Simulation summary

Task: estimate the SevenNet-0 (machine-learned potential) result for Cu₂GaAlO₄ [Pnnm, No. 58] (remark: without LO-TO splitting).
Answer: highest optical phonon frequency at Γ 750 1/cm